Simulation summary

| crystal | symmetry | functional | remark | net magnetic moment μ [μB per atom] |
|---|---|---|---|---|
| CuFeF₆ | R-3 | r²SCANh | - | 0.38 |
| Rb7Pd6PtF21 | R-3 | r²SCAN | - | 0.00 |
| HoPt₄Sb | F-43m | r²SCAN | 4f moments left out | 0.00 |
| Mn₃WO₆ | R3 | r²SCAN+U | - | 0.50 |
| strontium iodate (Sr(IO₃)₂) | R-3 | HSE06+D3 | - | 0.00 |
| manganese(III) sulfate (Mn₂(SO₄)₃) | P-1 | r²SCAN+U | - | 0.00 |
| Li2Ni2TeO6 | Cm | r²SCAN+U | - | 0.00 |
| SrLaF₄ | P4/mmm | r²SCAN | - | 0.16 |
| monoclinic technetium dioxide | - | r²SCAN | - | 0.00 |
| okayamalite (Ca₂SiB₂O₇) | - | r²SCAN | - | 0.00 |
| SrTa₂NbO₆ | Immm | r²SCAN | - | 0.00 |
| CrMnGaC | R3m | GGA-PBE | - | 0.50 |
| TiWCo₂Si₂ | I-42d | r²SCAN | - | 0.00 |
| CaCdGe | P-62m | r²SCAN+rVV10 | - | 0.00 |
| cesium antimony iodide (Cs₃Sb₂I₉) | P-3m1 | r²SCAN+rVV10 | - | 0.00 |
| CuScS₂ | P3m1 | vdW-DF3-opt2 | - | 0.00 |